{"compound": "orthorhombic HfScTa2Ga2", "space_group": "Imma, #74", "method": "r²SCAN", "Hf–neighbour distance averaged over the 9 closest atoms [Å]": 2.996}